Computed values

Formula; System; Functional; Remark; Result
gaseous PH2(SH); name: (sulfanyl)phosphine; ωB97X-D3(BJ); -; "phosphorus–hydrogen distance (centre to ligand) 1.414 Å; P–S distance 2.110 Å; H–P–H angle 94 deg; H–P–S angle 98 deg"
amorphous SiO2 with a surface OH density of 4.1 nm⁻²; "C atom (in C4H12NSi; bonded to 3 H and C; one of 2 alike) of the adsorbed product of the step O-H* + SiH2(NEt2)2 → O-SiH2(NEt2)* + HNEt2, adsorbed at a surface density of 0.69 × 10¹⁴ per cm²"; PBEsol ΔSCF on r2SCAN+rVV10 geometries; "its lab check passed, but had no case like this; one small patch, and a learned potential made the glass; the surface is metastable, as it has a lower form; the product may have lower forms"; C 1s XPS binding energy referred to the vacuum level of the surface before adsorption and calibrated to a single measured peak 290.13 eV
a-In-Ga-Zn-O (In:Ga:Zn = 2:3:1) containing an O_i defect; site relaxing to an O–O peroxide dimer in the 0 charge state, with two In neighbors at 2.13 and 2.19 Å on one end, Ga at 2.00 Å and Zn at 2.01 Å on the other; DFT (r2SCAN); "a learned potential made the glass; not checked against measurements, and a related check on crystals missed; one site in one model"; (−2/0) transition level above the valence band 0.84 eV
elementary step SiH3OH* + * → SiH3* + OH* on tetragonal WSi2(112) with Si termination; -; rev-vdW-DF2; -; "r(O···Si) of the scissile bond in the transition structure 1.89 Å; transition-state imaginary-mode wavenumber with immobile slab atoms, sign dropped 112 cm^-1; transition-state net Bader charge of the adsorbate -0.34 e; ZPE correction to E_a,fwd -0.02 eV"
OH-terminated amorphous TiO2 (4.1 OH nm⁻²); "reaction O-H* + HfCl4 → O-HfCl3* + HCl at a full inhibitor layer of (dimethylamino)trimethylsilane (bound by SiMe3(NMe2) + H* → SiC3H9* + C2H7N; 3.4 per nm²), less one molecule per cell,, simulation cell cross-section 1.46 nm²"; r2SCAN+rVV10; "not checked against measurements; one patch of a glass that a learned potential made"; "ΔE_TS (vs. separated reactants) -0.87 eV; reaction barrier from the adsorbed state 0.95 eV; transition-state destabilization by the inhibitor (positive if raised), inhibited minus uninhibited surface at their respective best sites 0.60 eV; ΔE, separated reactants → adsorbed products -1.06 eV; net reaction energy with reactants and products at infinite separation -0.79 eV"
H at the coincidence interface of Ir(111) with two sheets of graphene; one solute atom per 0.83 nm², matched at 13:16 surface cells, rotated by 13.9°, graphene strained by -0.5% and -0.5%; r2SCAN+rVV10; "the same calculation in r2SCAN missed its lab check; an idealized interface, with no sites tried inside the graphene"; "Rice-Wang strengthening potency per solute atom for solute remaining on graphene after fracture (negative for an embrittler) 1.93 eV; change in the work of separation per area (solute on the graphene fracture surface) 0.37 J/m²"
NbO(OH)2-NHNbO(OH)2 + H2O reaction (aq, Nb–N cleavage, cluster model of oxidized Nb nitride surface); 3 extra explicit H2O, pure water, hydrolysis reaction; r2SCAN-D4/SMD//B3LYP-D4; "this method missed its lab check; the metal has fewer neighbors than in many solids, so may react far more easily than its film; the metal may hold too few waters; ωB97M-V's barriers on metals are below measured ones; forms with a further bridge, which can be much lower, were left out"; "overall free-energy barrier ΔG‡ (25 °C, largest climb from the reactants or any earlier minimum) 25.0 kJ/mol; log10 of the reaction rate per bond in 1/s from the Eyring equation for pure water at 25 °C 8.4"
SiHCl3 on an initially clean (110) surface of RuAl; adsorbed without dissociation, 1.00/nm²; r2SCAN+rVV10; at best metastable, as a reacted form is lower in r2SCAN+rVV10; "shortest bond from adsorbate Cl to surface Ru 2.59 Å; largest change in Si-Cl bond length on adsorption 0.024 Å; largest change in Si-H bond length on adsorption 0.002 Å"
beta-silicon nitride; interstitial As atom, orientation-averaged, net charge +2 e, 1 unpaired e⁻, free-carrier scattering not included; HSE06 (partly with r2SCAN force constants) + T-matrix and Boltzmann transport; "the same calculation in r2SCAN missed its lab check on dopants that give free carriers; the defect's scattering is probably a little low; leaves out scattering by the defect's spin or reorientation; this method makes the pure crystal's conductivity far too high; a defect's relative effect may be much too large; rough, as an atom is too loosely held to be harmonic"; "critical defect density n_c for a 10% loss of lattice thermal conductivity (LTC) at 300 K 1.2e+19 cm⁻³; critical defect density n_c for a 50% loss of lattice thermal conductivity (LTC) at 300 K 1.6e+20 cm⁻³"
zinc blende silicon carbide; interstitial P atom, [defect] = 1×10²⁰ cm⁻³, q = +5, ignoring scattering from mobile carriers; HSE06 (partly with r2SCAN force constants) + T-matrix and Boltzmann transport; "the same calculation in r2SCAN missed its lab check on dopants that give free carriers; the defect's scattering is probably a little low"; "mean defect-induced phonon scattering rate at 2 THz 0.20 ns⁻¹; mean defect-induced phonon scattering rate at 3 THz 1.1 ns⁻¹; mean defect-induced phonon scattering rate at 4 THz 3.9 ns⁻¹; mean defect-induced phonon scattering rate at 6 THz 28 ns⁻¹; mean defect-induced phonon scattering rate at 8 THz 180 ns⁻¹; mean defect-induced phonon scattering rate at 12 THz 220 ns⁻¹"
isolated system of one neutral vanadium atom and one neutral lead atom; most stable electronic state found; scalar-relativistic r2SCAN; -; "HOMO energy at 0.7 Å -3.59 eV; HOMO energy at 0.8 Å -3.72 eV; HOMO energy at 0.9 Å -3.92 eV; HOMO energy at 1 Å -3.93 eV; HOMO energy at 1.1 Å -4.51 eV; HOMO energy at 1.2 Å -4.20 eV"
In-Ga-O in the amorphous phase (In:Ga at. ratio 3:1); "O atom (bonded to 3 In and 1 Ga; 3.58 Å from the defect) at interstitial H (charge +1; as a hydroxyl; nearest metals In at 2.8 Å, Ga at 2.9 Å, In at 2.9 Å, In at 3.1 Å and In at 3.1 Å)"; DFT (r2SCAN); "not checked against measurements; a learned potential made the glass; includes a lasting rearrangement of the glass; without the cell's charged background, about 0.2 eV higher per unit of positive charge; with the core hole its sign may differ"; "initial-state ΔBE(O 1s) vs. the O mean in the defect-free film 0.11 eV; O 1s BE shift (initial state only, same atom, defective minus pristine) 0.03 eV"